ordered Hg0.75Cd0.25Te (No. 215) by the study of doping limits (r2SCAN+rVV10, against HSE06's band edges) -> n-type doping limit (E_CBM − E_F) -0.52 eV, p-type doping limit relative to the valence band maximum -0.30 eV, doping limit (lesser of n-type and p-type) -0.52 eV